r2SCAN run on AlMnPt in P6_3/mmc, hexagonal finished: magnetization M = 1.3 μ_B/atom